Calculations on Fe2Pt3Pd3 [P4mm] (-2.25% biaxial strain in the (001) plane) with DFT (PBE) yield an average DOS within approximately ±0.2 eV of the Fermi level of 1.022 states/eV per atom, a DOS spin polarization near EF of -40.48 %, a largest local magnetic moment (spin contribution) of 3.264 Bohr magnetons, a strain-induced change in total energy of 11.89 meV per atom and a ⟨σ∥⟩ (tension positive) of -5.989 GPa.
With DFT (PBE), we obtain for Ge1 Si1 Sn2 [Pmm2] (biaxially strained by +1.5% in the (001) plane) (remark: doubtful) an average DOS within approximately ±0.2 eV of the Fermi level of 0.063 states/eV per atom.
With DFT (r2SCAN), we obtain for C3 Ge1 Sn2 [P3m1] (P = 8 GPa) an average DOS within approximately ±0.2 eV of the Fermi level of 0.236 states/eV per atom.
With DFT (PBE), we obtain for WC-type molybdenum mononitride an average DOS within approximately ±0.2 eV of the Fermi level of 0.559 states/eV per atom and a Fermi-surface average of vF of 6.122 10⁵ m/s.
With DFT (LDA), we obtain for Ag3 Cu3 Sn2 [Pmm2] (biaxially strained by -2% in the (001) plane) an average DOS within approximately ±0.2 eV of the Fermi level of 0.261 states/eV per atom and a ⟨σ∥⟩ (tension positive) of -3.277 GPa.
Calculations on W2N [P-3m1] (on the lattice of Ta2N) with DFT (PBE) yield an average DOS within approximately ±0.2 eV of the Fermi level of 0.793 states/eV per atom and a Fermi-surface average of vF of 5.588 10⁵ m/s.
With DFT (r2SCAN), we obtain for B1 yttrium monoarsenide (cell parameters taken from ErAs) an average DOS within approximately ±0.2 eV of the Fermi level of 0.081 states/eV per atom.
Calculations on Fe1 Mn1 Ni1 Pd1 [Pmmm] (uniaxial strain ε = -1% along [010]) with DFT (PBE) yield an average DOS within approximately ±0.2 eV of the Fermi level of 1.042 states/eV per atom, a Fermi-surface average of vF of 3.111 10⁵ m/s, a DOS spin polarization near EF of -55.57 %, a largest local magnetic moment (spin contribution) of 3.481 Bohr magnetons, a strain-induced change in total energy of 0.356 meV per atom and a σ_uniaxial (tensile > 0) of -0.832 GPa.